{"compound": "bismuth iron aluminum oxide (Bi2FeAlO6)", "space_group": "R3", "method": "r2SCAN+U", "computed Eg (direct) [eV]": 2.60}
{"compound": "barium iron phosphide (BaFe2P2)", "space_group": "I4/mmm", "method": "r²SCAN", "modulus of rigidity (G) [GPa]": 46.1, "modulus of elasticity [GPa]": 111}
{"compound": "RbMoRe2As3", "space_group": "Pm", "method": "r2SCAN+rVV10", "magnetic moment per atom [μB per atom]": 0.00}
{"compound": "barium tantalum oxide (BaTa2O6)", "space_group": "P4/mmm", "method": "r²SCAN", "heat of formation [eV atom⁻¹]": -3.23}
{"compound": "Nb2TeSeBr6", "space_group": "P2", "method": "r2SCAN+D4", "ρ [g/cm3]": 4.85, "E_compound − E_competing phases [meV atom⁻¹]": 9}
{"compound": "BaSn(BO3)2", "space_group": "P63/m", "method": "r²SCAN", "volume [Å3/atom]": 12.9}
{"compound": "rubidium thallium bromide (RbTlBr3)", "space_group": "P21/m", "method": "r2SCAN+rVV10", "volume [Å3/atom]": 32.8}
{"compound": "SrRhPdHg intermetallic", "space_group": "R3m", "method": "r²SCAN", "modulus of rigidity (G) [GPa]": 32, "modulus of elasticity [GPa]": 86}
{"compound": "IrBC3N3", "space_group": "C2/m", "system": "no spin", "method": "r²SCAN", "computed bandgap [eV]": 0.48}
{"compound": "EuRhPd intermetallic", "space_group": "P4122", "method": "r²SCAN", "volume [Å3/atom]": 18.8}
{"compound": "NaNi3O6", "space_group": "C2/m", "method": "r2SCAN+U", "ρ [g/cm3]": 4.27}
{"compound": "CsAgC2", "space_group": "P42/mmc", "method": "r²SCAN", "computed Eg (direct) [eV]": 2.69}